TiVW2 (space group F-43m, No. 216) by PET-OMAD-S (machine-learned potential) => arithmetic mean of the Voigt and Reuss shear moduli 50.29 GPa, E_VRH 139.5 GPa, second-order elastic constant C11 274.4 GPa, second-order elastic constant C12 171.5 GPa, second-order elastic constant C44 49.52 GPa, ν_H 0.387
Li2Ga2SeTe3 (space group C2) by PET-OMat-S (machine-learned potential) => arithmetic mean of the Voigt and Reuss shear moduli 15.00 GPa, E_VRH 38.29 GPa, ν_H 0.276, polycrystalline P-wave velocity 3.319 km s⁻¹, S-wave velocity of the polycrystalline material 1.845 km s⁻¹, Debye temperature Θ_D from the average sound velocity 199.2 K
BaSiTeO6 (space group P-6c2, No. 188) by SevenNet-l3i5 (machine-learned potential) => arithmetic mean of the Voigt and Reuss shear moduli 47.55 GPa, E_VRH 123.3 GPa, second-order elastic constant C11 226.4 GPa, second-order elastic constant C12 105.3 GPa, second-order elastic constant C13 45.48 GPa, second-order elastic constant C33 126.9 GPa
In4P2AsSb (space group P3m1, No. 156) by DFT (PBEsol) => arithmetic mean of the Voigt and Reuss shear moduli 24.70 GPa, E_VRH 64.56 GPa, second-order elastic constant C11 89.76 GPa, second-order elastic constant C12 43.01 GPa, second-order elastic constant C13 31.58 GPa, second-order elastic constant C33 109.4 GPa